Calculated properties

Calculations on In3GaAsPSb2 in No. 8 ((001) plane strained biaxially by -0.5%) with r2SCAN yield a calculated band gap of 0.00 eV.